Task: estimate the r2SCAN on HSE06 geometries result for a Mg atom occupying a Hf lattice site complexed with a Ta atom occupying a Hf lattice site in o-hafnium oxide in No. 29 (charge 0, spin 1/2, about C1 symmetry, nucleus: Hf with 7 O at 2.01 to 2.24 Å, 2.24 Å from the atom with the most spin) (remark: this charge is never the stable one; the electron may be partly the host's own).
Answer: spin density integrated over the atom's Voronoi cell -0.012 electrons